First-principles data

At the DD-r2SCANH level, ZnS (R3m) (+1.5% biaxial strain in the (0001) plane) shows a calculated minimum vertical band gap of 3.738 eV. When unstrained ZnS (zincblende, F-43m) is measured, the band gap is 3.8 eV (direct).